Calculated properties

## O2 adsorbed on bare α-Al2O3(0001), coverage 0.73 per nm², intact
RPBE-D3//r2SCAN+rVV10 results
remark: not checked against measurements
E_slab+ads − E_slab − E_ads,free: -0.19 eV

## amorphous InGaZnO4 with a low mass density of 5.24 g cm⁻³, Ga atom (with a share of the trapped electrons; neighbours O at 1.87, 1.87 and 1.93 Å; nearest metal Zn at 2.32 Å; 3.42 Å from the defect) at an O vacancy holding one H (charge -1; as H on metal; the missing O was bonded to 1 In and 2 Zn; nearest metals Zn at 1.9 Å, In at 2.4 Å, Zn at 2.8 Å, Ga at 3.2 Å and Ga at 3.4 Å)
LAK ΔSCF on r2SCAN geometries results
remark: not checked against measurements; a learned potential made the glass; metals trap two of the electrons, and in HSE06 such forms are almost never as stable as charge +1; without the cell's charged background, about 0.2 eV higher per unit of positive charge
EB(Ga 2p) − ⟨EB(Ga 2p, defect-free film)⟩: -0.83 eV

## bare Mo(110), reaction Mo(NtBu)2(NMe2)2 → Mo(NtBu)(NMe2)2* + NtBu* (Mo(NtBu)2(NMe2)2 = bis(tert-butylimido)bis(dimethylamido)molybdenum) at a full inhibitor layer of 3-hexyne (bound by hexyne → C6H9* + ½ H2; 3.3 per nm²), 1.54 nm² cell, gas at 10 Pa
transition-state theory on optB88-vdW//r2SCAN+rVV10 results
remark: not checked against measurements; from a constrained structure, not a true saddle; its electronic state is in doubt; the final products' energy is unknown; with estimated vibrations
log10 of the site-normalised net rate (s⁻¹) at 150 °C, parallel reactions not considered: -68.9
log10 of the site-normalised net rate (s⁻¹) at 250 °C, parallel reactions not considered: -56.9
log10 of the site-normalised net rate (s⁻¹) at 350 °C, parallel reactions not considered: -48.8

## thiophene adsorbed on α-cristobalite SiO2(101) with 2.4 OSiMe3 and 2.4 OH per nm², coverage 0.61 per nm², intact
r2SCAN+rVV10 results
remark: not checked against measurements; one of several forms of this termination
E_slab+ads − E_slab − E_ads,free: -0.51 eV

## Ga-terminated GaSb(001) capped with Al2O3, Al atom (bonded to 5 O at 1.79 to 1.97 Å; 1.4 Å into the amorphous Al2O3 from the interface) in a stack
HSE06 ΔSCF results
remark: atoms' shifts narrowly missed their lab check; one small model of the interface; the frozen core made Al's shifts 12% off in test molecules
Al 2p binding energy shift relative to the average inside the amorphous Al2O3: -0.18 eV

## near-interface oxygen vacancy in a-Al2O3/a-In3GaZn2O8, 3.2 Å into the amorphous Al2O3 from interface 1, at a site bonded to 3 Al
hybrid DFT (HSE06) results
remark: one site in one model
net spin moment, q = 0: 0.00 μB
shortest Al-Al distance across the vacancy in charge state 0: 2.58 angstrom

## diffusion of the Ti self-interstitial in bulk C54 TiSi2
RPBE+D4 results
remark: the same calculation in r2SCAN missed its lab check; a path might leave an antisite behind
barrier to migration: 1.14 eV

## breakdown of CH3NC(CH3)NCH already adsorbed on ruthenium (10-11) into CH3CNCH3* and HCN*
optB88-vdW//rev-vdW-DF2 results
remark: the same calculation in rev-vdW-DF2 missed its lab check
activation energy (Ea) relative to the adsorbed reactant state: 0.65 eV

## clean tungsten (110) surface, reaction HfCp2Me2 → Hf(C5H5)2Me* + Me* (HfCp2Me2 = bis(cyclopentadienyl)dimethylhafnium) at a full inhibitor layer of pyridine (bound by pyridine → C5H4N* + ½ H2; 4.7 per nm²), less one molecule per cell,, 1.48 nm² cell
rev-vdW-DF2//r2SCAN+rVV10 results
remark: not checked against measurements; a product has no bond to the surface, and might desorb
reaction energy from the separated reactants to the adsorbed products: 0.39 eV

## gas-phase dissociation CoCp(CNMe)⁺ → CoCp⁺ + CNMe, CNMe: methyl isocyanide
ωB97M-V//ωB97X-D3(BJ) results
remark: not checked against measurements
D(0 K): 2.54 eV

## gas-phase abstraction reaction of TiF4 with CH3 to give TiF3 and CH3F
transition-state theory with Eckart tunneling on CCSD(T)//ωB97X-D3(BJ) results
remark: not checked against measurements; its basis overbinds saddles with such heavy atoms, so the barrier is probably too low
decadic logarithm of the reaction rate constant in cm³ per molecule per second at 100 °C in the high-pressure limit: -32.6
decadic logarithm of the reaction rate constant in cm³ per molecule per second at 200 °C in the high-pressure limit: -28.3
decadic logarithm of the reaction rate constant in cm³ per molecule per second at 300 °C in the high-pressure limit: -25.5
decadic logarithm of the reaction rate constant in cm³ per molecule per second at 400 °C in the high-pressure limit: -23.4

## non-crystalline In-Zn oxide of metal composition In:Zn = 1:1, O atom (bonded to 2 In and 1 Zn; 2.67 Å from the defect) at an O vacancy (charge +2; the missing O was bonded to 2 In and 1 Zn; nearest metals In at 2.0 Å, In at 2.1 Å, Zn at 2.8 Å, Zn at 3.3 Å and Zn at 3.5 Å)
DFT (r2SCAN) results
remark: not checked against measurements; a learned potential made the glass; without the cell's charged background, about 0.2 eV higher per unit of positive charge; with the core hole its sign may differ
O 1s BE shift (initial state only) vs. mean O BE of the defect-free film: -0.17 eV
O 1s binding energy shift in the initial-state approximation, relative to the same atom without the defect: 0.23 eV

## unsupported (111) nanosheet comprising 5 cationic layers of m-HfO2 (P21/c), with 4 H2O taken up on each face per 49 Å² cell
one-shot HSE06 on r2SCAN+rVV10 orbitals and geometries results
remark: not checked against measurements
E_form from bulk monoclinic P21/c and free molecular H2O at 0 K: -19.5 meV per cation

## amorphous In-Ga-Zn oxide (In:Ga:Zn = 4:1:1), In atom (bonded to 5 O at 2.08 to 2.18 Å), defect-free, quenched sample 1
r2SCAN with semicore states results
remark: such values missed their lab check, which had only other elements; a learned potential made the glass; the sign means little, as η is near 1
¹¹⁵In quadrupolar coupling constant C_Q: 186 MHz

## TiO2 in the amorphous state, one H2O molecule, at one cell's lowest site, centred 2.18 Å from the nearest atom of the undisturbed glass, closest contact H to O 1.60 Å
PBE0-D3(BJ) on r2SCAN+rVV10 geometries results
remark: not checked against measurements; a learned potential made the glass; for the intact gas, which may also react with the glass
gas insertion energy E_ins (w.r.t. the free gas, negative for binding): -0.52 eV

## gaseous GaO, name: gallium monoxide
CCSD(T)//ωB97X-D3(BJ) results
remark: not checked against measurements
ionisation energy (vertical): 10.24 eV
adiabatic ionisation energy: 10.04 eV
EA_v: 2.64 eV
anion vertical electron detachment energy (VEDE): 2.64 eV

## ferroelectric LiNbO3, molybdenum incorporated on the niobium sublattice
DD-RSH-CAM results
remark: a charge may not be stable
zero-phonon energy for hole capture at a centre of charge 0: 4.04 eV
lattice relaxation energy for hole capture by the 0 charge state: 1.24 eV
mean phonon energy Eph for capture of a hole by the 0 charge state: 85 meV
S (Huang–Rhys, lower bound) for h⁺ capture at q = 0: 14.6
classical hole capture barrier (q = 0): 1.57 eV
luminescence peak if a centre of charge 0 captures a hole radiatively: 2.80 eV

## gas-phase dissociative ionization e⁻ + SnCl4(NMe3) → SnCl3(NMe3) + Cl⁺ + 2 e⁻
r2SCAN-D4//ωB97X-D3(BJ) results
remark: not checked against measurements
Eth (thermochemical, 0 K): 16.29 eV

## water molecule taken up intact or as two OH groups by an amorphous oxide of indium, gallium and zinc in the atomic ratio 3:1:2, at a site beside a void where it rests at charge 0 as two hydroxyls, with O bonded to Ga at 2.10 Å, In at 2.31 Å, In at 2.42 Å, and O bonded to Ga at 1.93 Å, In at 2.12 Å, Zn at 2.40 Å
DD-PBE0 results
remark: a learned potential made the glass; not checked against measurements, and a related check on crystals missed; one site in one model; includes a lasting rearrangement of the glass
energy change on splitting the molecule into two hydroxyl groups: -0.81 eV

## the reaction NH3* → NH2* + H* on Ir(111) precovered with 1.2 (EtCp) per nm², 1.61 nm² cell
harmonic transition-state theory on rev-vdW-DF2 results
remark: this method missed its lab check on clean surfaces' barriers; any barrier to entering the layer is left out
log10 of the reactive sticking coefficient at 300 °C, neglecting site blocking by the layer: -3.5

## In2O3:Sn (Ia-3, 6.25% of In sites, [Sn] = 1.9×10²¹ cm⁻³), periodic array of neutral dopants, site beside 6 O, at the undoped r2SCAN lattice, site symmetry -3, no spin-orbit coupling
LAK on r2SCAN geometries results
remark: the same calculation in HSE06 missed its lab check; another form is close in energy, and other methods may prefer it
theoretical change in Eg on adding as many electrons to the undoped host in jellium: -0.014 eV
optical gap widening in a charged cell of the undoped host with as many extra electrons and a uniform positive background: 1.671 eV
optical effective mass of the undoped host with the same number of electrons added in a jellium background: 0.462 m_e
Drude plasma frequency of the pristine host with the same electron concentration and a uniform compensating background: 2.39 eV

## zinc blende GaAs (space group F-43m, cubic), interstitial carbon
DFT (r2SCAN) results
remark: the spin is unsure; a lower state may be missing
number of unpaired electrons (q = +1): 1
number of unpaired electrons (q = -1): 1
m_loc(C), q = +1, PAW-sphere projection: 0.39 μB
m_loc(C), q = -1, PAW-sphere projection: 0.38 μB

## dimerized Si(100) (2×1) with a monolayer of F, one on each dimer atom, Si atom (in Cl2HSi; bonded to H and 2 Cl, and to F of the surface) of reacted SiHCl3 (split into Cl2FHSi (with F from the slab, with no bond to the surface) and Cl (on Si)), coverage 0.85 per nm²
r2SCAN ΔSCF on r2SCAN+rVV10 geometries results
remark: not checked against measurements; other products may be lower
ΔBE(Si 2p3/2) vs. Si bonded to H and 3 Cl in SiHCl3(g): -0.54 eV
initial-state part of the Si 2p3/2 shift (relative to Si bonded to H and 3 Cl in gaseous SiHCl3): 0.26 eV
final-state (screening) part of the Si 2p3/2 shift (relative to Si bonded to H and 3 Cl in gaseous SiHCl3): -0.80 eV

## IrSi (space group Pnma, orthorhombic), randomly distributed substitutional Si on Ir sites, 6.0 per 100 lattice sites, or 12% of the Ir sites
DFT-PBEsol results
remark: a cell changed shape, which a film might not allow
minimum interatomic distance r_min for Ir-Ir pairs: 2.72 angstrom
minimum Ir–Si nearest-neighbor distance: 2.30 angstrom
minimum interatomic distance r_min for Si-Si pairs: 2.32 angstrom